Computed values

formula; space group; case; theory; remark; result; observed
GeO8Si2Sn; P-1; -; DFT-PBEsol; -; average distance between Ge and its 6 nearest neighbours 1.905 Å; -
AsIn2P; Pmn21; (100) face, 8.6-Å-thick slab; DFT-PBE; -; "mean nearest-neighbour (NN) spacing 2.580 Å; separation of the film's two opposite outermost atomic planes 7.105 Å; minimum atomic pair distance r_min 2.546 Å"; -
mohite (Cu2S3Sn); -; (010) face, 11.4-Å-thick slab; DFT-r2SCAN; doubtful: it includes the strain energy of another functional's geometry; surface formation energy 0.51 J/m2; -
IrO2; P42/mnm; (001) surface, 7.9 Å film; DFT-PBEsol; -; "mean nearest-neighbour (NN) spacing 1.920 Å; separation of the film's two opposite outermost atomic planes 6.324 Å; minimum atomic pair distance r_min 1.887 Å"; -
Ga3AlN4; Pm; -; HSE06@PBE; -; calculated band-gap energy 3.48 eV; Al0.25Ga0.75N (alloy): optical gap 4.2 eV (film, nanostructure, 10 K, approximate absorption edge, waveguide layer in GaN quantum dot heterostructure, photoluminescence excitation)
willemite-II N4Si3; I-43d; point defect C_N, 1 of 16 replaced; DFT-PBE; -; "calculated widest gap in the density of states around EF 2.401 eV; calculated energy of the lowest unoccupied state relative to the highest occupied state 0.890 eV"; undoped N4Si3 (amorphous): band gap 5.0 eV (stoichiometric)
zincblende AlN; -; (110) face, 10.9-Å-thick slab; r2SCAN+D3(BJ); doubtful: it includes the strain energy of another functional's geometry; surface formation energy 2.70 J/m2; -
4H-SZn; P63mc; -; PBE+D3; -; "calculated widest gap in the density of states around EF 2.192 eV; calculated energy of the lowest unoccupied state relative to the highest occupied state 2.192 eV"; band gap 3.85 eV (4H)
Mo2Se3Te; -; 2D sheet; LAK; -; conduction band minimum below the vacuum level 3.83 eV; -
SSe7TiZr3; P3m1; point defect V_Zr[0] (site 2 of 3), 36-atom cell, chemical potentials of the pure elements; DFT (LDA); doubtful: it includes the strain energy of another functional's geometry; defect formation enthalpy ΔHf 7.46 eV; -
Al5Ga3C2O8; P1; -; DFT-PBEsol; -; volume 12.9 Å³/atom; -
SrCaZn4P4; C2/m; (010) surface, 8.0 Å film; PW91; -; conduction band minimum below the vacuum level 2.31 eV; -
zincblende CTi; F-43m; point defect C_i[0], 54-atom cell, Ti-rich growth conditions; SevenNet-l3i5 (machine-learned potential); -; defect formation enthalpy ΔHf 0.66 eV; -
calcite-type BGaO3; -; point defect B_Ga[0], 40-site supercell; DFT-PBE; -; "mean radial displacement of the defect's first coordination shell (positive outward) -0.054 Å; maximum host-atom displacement 0.224 Å"; -
ScGaO3 (scandium gallium oxide); R3c; point defect Hg_Ga, 1 of 8 replaced; revPBE; -; "calculated widest gap in the density of states around EF 2.703 eV; calculated energy of the lowest unoccupied state relative to the highest occupied state 0.000 eV"; -
L12 LaTl3; Pm-3m; point defect Hg_Tl, 1 of 24 replaced; DFT-PBEsol; -; near-Fermi-level density of states (DOS, window half-width ≈ 0.4 eV) 0.444 states/eV per atom; -
TaMoS4 (tantalum molybdenum sulfide); P-6m2; point defect Ga_Mo, 1 of 4 replaced; PBE+D3(BJ); -; near-Fermi-level density of states (DOS, window half-width ≈ 0.4 eV) 0.573 states/eV per atom; -
Cr2O3 (chromium oxide); R-3c; point defect P_O, 1 of 24 replaced; DFT-r2SCAN; -; "net spin magnetic moment per cell 1 Bohr magnetons; maximum atom-resolved spin moment 2.339 Bohr magnetons"; -
intermetallic PtNiCu6; P4/mmm; point defect Au_Pt, 1 of 4 replaced; DFT-PBEsol; -; substitutional energy 0.20 eV; -
BaAgCuO2 (barium silver copper oxide); C2/c; -; DFT-PBE; -; "reciprocal of the direction-averaged inverse hole effective mass 0.906 m₀; polycrystalline shear modulus in the Voigt-Reuss-Hill approximation 18.74 GPa; Young's modulus E in the Hill approximation 50.88 GPa; isotropic Poisson ratio (VRH) 0.357; vL (polycrystal) 3.676 km s⁻¹; transverse acoustic velocity vT in polycrystalline form 1.731 km s⁻¹"; -
InCuGa2O4 (indium copper gallium oxide); P-6m2; point defect O_i[0], 32-atom cell, chemical potentials of the pure elements; DFT-PBE; doubtful: it includes the strain energy of another functional's geometry; defect formation enthalpy ΔHf 0.21 eV; -
intermetallic Nb2W3; C2/m; (110) face, 8.5-Å-thick slab; DFT-PBEsol; -; near-Fermi-level density of states (DOS, window half-width ≈ 0.2 eV) 0.694 states/eV per atom; -
zinc-blende SiGe; F-43m; (110) surface, 7.9 Å film, hydrogen-capped; PW91; -; ionization potential 4.65 eV; -
CNTaTi; R3m; point defect Bi_Ti, 1 of 13 replaced; DFT-r2SCAN; -; near-Fermi-level density of states (DOS, window half-width ≈ 0.4 eV) 0.314 states/eV per atom; -